First-principles data

DFT (PBEsol) gives O interstitial at the asymmetric Σ75 (3 -4 0)/(2 -11 10) grain boundary in fcc Cu (misorientation 52.2°) (ML-potential energy ranking 1 of 96 (1 = lowest energy), solute loading 1.04 atoms per nm²) (remark: not checked against measurements; may depend on the cell's size) a solute segregation energy with respect to the most stable solute site in bulk Cu (negative for attraction) of -1.24 eV.